Simulation summary

When GeSO₄ (Pnma) is calculated with HSE06, the calculated lowest direct bandgap is 6.11 eV and the calculated fundamental gap including spin–orbit effects is 6.03 eV.
We ran r²SCAN+rVV10 on TlCu₂S₂ (I4/mmm) and found that its E_f is -0.4 eV/atom.
We ran rev-vdW-DF2 on SnGeSbP (P4mm) and found that its calculated E_g is 0.0 eV.
We ran HSE06 on Cs₂TiTe₃ (Cmcm) and found that its calculated lowest direct bandgap is 1.16 eV.
We ran HSE06 on CsCu₃O₂ (P3̄m1) and found that its E_f is -0.8 eV/atom.
When GeSi (P3₁12) is calculated with r²SCAN+rVV10, the shear modulus G is 47 GPa and the Young's modulus (Y) is 118 GPa.
We ran Meep, on r²SCAN with the gap of HSE06 on LaAgSe₂ (P2₁/c) and found that its extinction ratio of the wire grid at 248 nm is 41.7 dB and its 248 nm transmittance as a wire-grid polarizer is 43 %.
We ran DD-r²SCANH with spin-orbit coupling on Be₃Sn₂P₄Se (P1) and found that its DD-r2SCANH minimum direct gap minus fundamental gap is 0.66 eV.